compound; space group; system; method; remark; dilatation ΔV/V [%]
CaCNSb; R3m; at p = 1 GPa; DFT-PBEsol; -; -3.515
K2Hg2BiSb; P-6m2; at p = 1 GPa; DFT-PBEsol; -; -5.641
MoWO5; I4mm; at p = 10 GPa; DFT-PBE; -; -7.666
MnNBr; P-6m2; at p = 1 GPa; rVV10; not the ground state; -2.755